DFT results

H4NI in P4/nmm | AFQMC | atomisation energy per atom: 3.097 eV atom⁻¹
CaSbAsO$_{6}$ in No. 149 | AFQMC | atomisation energy per atom: 4.691 eV atom⁻¹
GaAlB$_{2}$N$_{4}$ in No. 8 | AFQMC | atomisation energy per atom: 5.719 eV atom⁻¹
KNa2SbO4 in I-42m | AFQMC | atomisation energy per atom: 3.870 eV atom⁻¹
InB$_{3}$N$_{4}$ in No. 115 | AFQMC | atomisation energy per atom: 5.573 eV atom⁻¹
SnSi$_{5}$C$_{6}$ in No. 157 | AFQMC | atomisation energy per atom: 6.186 eV atom⁻¹
In$_{2}$AlP$_{2}$As in No. 8 | AFQMC | atomisation energy per atom: 3.600 eV atom⁻¹
SiH3Br in Pmn21 | AFQMC | atomisation energy per atom: 2.894 eV atom⁻¹